DFT results

| Compound | System | Theory | Remark | Result |
|---|---|---|---|---|
| Si substituting for Ni at the coincidence interface of Pnma NiSi(010) with two sheets of graphene | 1.13 nm² per antisite atom, surface-cell ratio 4:21, rotation angle 12.6°, 2.4% and 1% strain applied to graphene | rev-vdW-DF2 | the same calculation in r2SCAN missed its lab check; an idealized interface, with no sites tried inside the graphene | Rice–Wang ΔW_sep per antisite atom, antisite on the NiSi fracture surface (negative = embrittling) -0.10 eV |
| Si substituting for Ni at the coincidence interface of Si-terminated NiSi2(111) with Ta-terminated WC-type TaN(0001) | interface supercell with 7:12 surface cells, twist 10.9°, TaN strain components -1% and -1%, 1 antisite atom per 0.88 nm² | DFT-r2SCAN | this method missed its lab check; an idealized interface, with no sites tried inside the TaN; the host has moments that may be an artifact; the conductor would break within itself first | Rice–Wang ΔW_sep per antisite atom, antisite on the TaN fracture surface (negative = embrittling) -0.17 eV; change in work of separation normalised per unit area, antisite on the TaN fracture surface -0.03 J m-2 |
| Al substituting for Cu at the metastable form of the coincidence interface of Al-terminated θ-CuAl2(001) with N-terminated WC-type TaN(0001) | interface supercell with 3:15 surface cells, twist 15°, TaN strain components 0.1% and -3.7%, 1 antisite atom per 1.08 nm² | DFT-PBEsol | the same calculation in r2SCAN missed its lab check; an idealized interface, with no sites tried inside the TaN; the clean interface may be only metastable; a lower structure may exist; the fracture surfaces are metastable; the conductor would break within itself first | Rice–Wang ΔW_sep per antisite atom, antisite on the CuAl2 fracture surface (negative = embrittling) 0.09 eV |
| W_Si at the (114)[1-10] symmetric tilt grain boundary in C11b WSi2 | one antisite per 0.82 nm² of boundary area | DFT-PBEsol | not checked against measurements; the fracture surfaces are metastable | segregation energy at the free surface minus that at the interface per antisite atom (both negative if bound), with the antisite atom in its as-cleaved surface site 0.69 eV |
| Al substituting for Ni at the Σ5 (310)[001] symmetric tilt grain boundary in NiAl with the CsCl structure | one antisite per 0.78 nm² of boundary area | DFT-r2SCAN | not checked against measurements; the host has moments that may be an artifact | E_seg(free surface) − E_seg(interface) per antisite atom in the Rice-Wang model, with E_seg negative if bound and the most stable site on either fracture surface -1.21 eV; change in the work of separation per unit area, antisite atom at its most stable site on either fracture surface -0.25 J m-2; surface segregation energy of an antisite defect in bulk NiAl, most stable site on either fracture surface, negative if bound -2.15 eV |
| Mo substituting for Si at the coincidence interface of tetragonal MoSi2(110) with N-terminated WC-type TaN(0001) | one antisite atom per 0.71 nm², matched at 4:9 surface cells, rotated by 0.1°, TaN strained by 2.8% and 2.5% | RPBE | the same calculation in r2SCAN missed its lab check; an idealized interface, with no sites tried inside the TaN; the fracture surfaces are metastable | Rice–Wang ΔW_sep per antisite atom, antisite on the MoSi2 fracture surface (negative = embrittling) -0.35 eV |
| TiSi2 (Strukturbericht C54), (131) twin boundary, Ti on Si site | one antisite atom per 0.73 nm², with a the shortest axis and c the longest | RPBE | not checked against measurements | segregation energy at the free surface minus that at the interface per antisite atom (both negative if bound), with the antisite atom in its as-cleaved surface site 0.06 eV |
| Al substituting for Sc at the coincidence interface of Al3Sc(111) with Si-terminated 3C-SiC(111) | one antisite atom per 1.16 nm², matched at 4:13 surface cells, rotated by 13.9°, SiC strained by 4.1% and 4.1% | DFT-PBEsol | the same calculation in r2SCAN missed its lab check; an idealized interface, with no sites tried inside the SiC; the conductor would break within itself first; includes a transfer of charge that parted faces wouldn't have | Rice–Wang ΔW_sep per antisite atom, antisite on the SiC fracture surface (negative = embrittling) -0.35 eV |
| Al substituting for Ni at the coincidence interface of NiAl(110) with bcc Ta(110) | one antisite atom in 0.70 nm², cells matched 2:3 at the surfaces, in-plane twist 0°, Ta strains 0.1% and 0.1% | DFT-r2SCAN | this method missed its lab check; an idealized interface, with no sites tried inside the Ta; the conductor would break within itself first | Rice–Wang ΔW_sep per antisite atom, antisite on the NiAl fracture surface (negative = embrittling) -0.76 eV; change in work of separation normalised per unit area, antisite on the NiAl fracture surface -0.18 J m-2 |
| Al substituting for Co at the coincidence interface of CoAl(110) with Si-terminated 3C-SiC(111) | interface supercell with 8:11 surface cells, twist 12.4°, SiC strain components 3.1% and -3.3%, 1 antisite atom per 0.90 nm² | DFT-PBEsol | the same calculation in r2SCAN missed its lab check; an idealized interface, with no sites tried inside the SiC; the host has moments that may be an artifact; the interface was relaxed in a higher electronic state; includes a transfer of charge that parted faces wouldn't have | Rice–Wang ΔW_sep per antisite atom, antisite on the SiC fracture surface (negative = embrittling) -1.52 eV |
| Mo on the Si site at the coincidence interface between tetragonal MoSi2(110) and Ti-terminated TiN(111) | interface supercell with 4:9 surface cells, twist 0.1°, TiN strain components 0.9% and 0.6%, 1 antisite atom per 0.71 nm² | RPBE | the same calculation in r2SCAN missed its lab check; an idealized interface, with no sites tried inside the TiN; the conductor would break within itself first | Rice–Wang ΔW_sep per antisite atom, antisite on the MoSi2 fracture surface (negative = embrittling) -0.75 eV |
| Al substituting for Ir at the metastable form of the coincidence interface of IrAl(110) with O-terminated α-quartz SiO2(0001) | interface supercell with 10:6 surface cells, twist 0°, SiO2 strain components 1.4% and -0.6%, 1 antisite atom per 1.27 nm² | RPBE | the same calculation in r2SCAN missed its lab check; an idealized interface, with no sites tried inside the SiO2; the partner has distorted; the clean interface may be only metastable; the conductor would break within itself first; the fracture surfaces are metastable; the bare oxygen-rich face may have a lower form | Rice–Wang ΔW_sep per antisite atom, antisite on the IrAl fracture surface (negative = embrittling) 0.90 eV |
| W on the Si site at the coincidence interface between tetragonal WSi2(110) and Ta-terminated TaN(0001) in the WC structure | interface supercell with 4:9 surface cells, twist 0.2°, TaN strain components 3.1% and 2.3%, 1 antisite atom per 0.71 nm² | DFT-PBEsol | the same calculation in r2SCAN missed its lab check; an idealized interface, with no sites tried inside the TaN; the conductor would break within itself first | Rice–Wang ΔW_sep per antisite atom, antisite on the WSi2 fracture surface (negative = embrittling) -0.24 eV |
| Al substituting for Cu at the coincidence interface of Al-terminated θ-CuAl2(001) with two sheets of graphene | 1.08 nm² per antisite atom, surface-cell ratio 3:20, rotation angle 15°, 3.5% and -0.4% strain applied to graphene | RPBE+D4 | the same calculation in r2SCAN missed its lab check; an idealized interface, with no sites tried inside the graphene | Rice–Wang ΔW_sep per antisite atom, antisite on the CuAl2 fracture surface (negative = embrittling) 0.03 eV |
| Ti substituting for Si at the coincidence interface of C54 TiSi2(001) with Si-terminated 3C-SiC(111) | 0.59 nm² per antisite atom, 3:7 coincidence of surface unit cells, 10.7° in-plane rotation, strain in SiC of 1.6% and 1%, a-axis shortest and c-axis longest | DFT-PBEsol | the same calculation in r2SCAN missed its lab check; an idealized interface, with no sites tried inside the SiC | Rice–Wang ΔW_sep per antisite atom, antisite on the TiSi2 fracture surface (negative = embrittling) 0.37 eV |
| Si substituting for Co at the B20 CoSi(001)/O-terminated α-quartz SiO2(0001) coincidence interface | interface supercell with 8:7 surface cells, twist 0°, SiO2 strain components 2.9% and 1.8%, 1 antisite atom per 1.54 nm² | RPBE | the same calculation in r2SCAN missed its lab check; an idealized interface, with no sites tried inside the SiO2; the partner has distorted; the host has moments that may be an artifact; the interface was relaxed in a higher electronic state; the conductor would break within itself first; the fracture surfaces are metastable; the bare oxygen-rich face may have a lower form | Rice–Wang ΔW_sep per antisite atom, antisite on the CoSi fracture surface (negative = embrittling) -0.18 eV |
| Si substituting for Co at the coincidence interface of Si-terminated CoSi2(111) with Ti(0001) | one antisite atom in 0.86 nm², cells matched 7:12 at the surfaces, in-plane twist 10.9°, Ti strains -2.2% and -2.2% | DFT-r2SCAN | this method missed its lab check; an idealized interface, with no sites tried inside the Ti; the partner has distorted; the fracture surfaces are metastable; the host has moments that may be an artifact; the interface was relaxed in a higher electronic state; the conductor would break within itself first | Rice–Wang ΔW_sep per antisite atom, antisite on the CoSi2 fracture surface (negative = embrittling) -1.29 eV; change in work of separation normalised per unit area, antisite on the CoSi2 fracture surface -0.24 J m-2 |
| Ni on the Al site at the coincidence interface between NiAl(110) and Ta-terminated TaN(0001) in the WC structure | interface supercell with 13:20 surface cells, twist 16.1°, TaN strain components 1.5% and -0.6%, 1 antisite atom per 1.51 nm² | DFT-PBEsol | the same calculation in r2SCAN missed its lab check; an idealized interface, with no sites tried inside the TaN; the conductor would break within itself first | Rice–Wang ΔW_sep per antisite atom, antisite on the NiAl fracture surface (negative = embrittling) 0.90 eV |
| Ti substituting for Si at the coincidence interface of C54 TiSi2(001) with Ti-terminated TiN(111) | one antisite atom per 1.38 nm², matched at 7:19 surface cells, rotated by 4.2°, TiN strained by -3.1% and -3.6%, with a the shortest axis and c the longest | DFT-r2SCAN | this method missed its lab check; an idealized interface, with no sites tried inside the TiN; a lower, rearranged form isn't counted; may not be fully relaxed; the host has moments that may be an artifact; the interface was relaxed in a higher electronic state; the conductor would break within itself first | Rice–Wang ΔW_sep per antisite atom, antisite on the TiSi2 fracture surface (negative = embrittling) -0.86 eV; change in work of separation normalised per unit area, antisite on the TiSi2 fracture surface -0.10 J m-2 |
| substitutional Al on Cu sites at the (112)[1-10] symmetric tilt grain boundary of θ-phase CuAl2 | one antisite per 0.83 nm² of boundary area | DFT-r2SCAN | not checked against measurements; the fracture surfaces are metastable | segregation energy at the free surface minus that at the interface per antisite atom (both negative if bound), with the antisite atom in its as-cleaved surface site -0.27 eV; change in the work of separation per area (antisite atom left where the cleavage finds it) -0.05 J/m²; free-surface segregation energy from a substitutional site in bulk CuAl2 (negative if bound) (antisite atom left where the cleavage finds it) -0.47 eV |
| Ru_Al substitutional defect at the RuAl(110)/Ti(0001) coincidence-lattice interface | one antisite atom in 1.26 nm², cells matched 10:18 at the surfaces, in-plane twist 5.3°, Ti strains -2.2% and -4.2% | DFT-PBEsol | the same calculation in r2SCAN missed its lab check; an idealized interface, with no sites tried inside the Ti; a lower structure may exist; a lower, rearranged form isn't counted; the conductor would break within itself first | Rice-Wang change in the work of separation per antisite atom, antisite on the Ti fracture surface (negative if embrittling) 1.74 eV |
| Al substituting for Rh at the Σ5 (310)[001] symmetric tilt grain boundary in RhAl with the CsCl structure | one antisite per 0.84 nm² of boundary area | DFT-r2SCAN | not checked against measurements | E_seg(free surface) − E_seg(interface) per antisite atom in the Rice-Wang model, with E_seg negative if bound and the most stable site on either fracture surface -1.96 eV; change in the work of separation per unit area, antisite atom at its most stable site on either fracture surface -0.37 J m-2; surface segregation energy of an antisite defect in bulk RhAl, most stable site on either fracture surface, negative if bound -3.98 eV |
| Sc substituting for Al at the coincidence interface of Al3Sc(111) with Ti-terminated TiN(111) | one antisite atom per 0.87 nm², matched at 1:4 surface cells, rotated by 0°, TiN strained by -3.4% and -3.4% | RPBE | the same calculation in r2SCAN missed its lab check; an idealized interface, with no sites tried inside the TiN; the conductor would break within itself first | Rice–Wang ΔW_sep per antisite atom, antisite on the Al3Sc fracture surface (negative = embrittling) -0.38 eV |
| Sc_Al substitutional defect in the Σ11(113)[1-10] STGB of AuCu3-type Al3Sc | one antisite per 1.11 nm² of boundary area | DFT-PBEsol | not checked against measurements | E_seg(free surface) − E_seg(interface) per antisite atom in the Rice-Wang model, with E_seg negative if bound and the most stable site on either fracture surface -0.38 eV |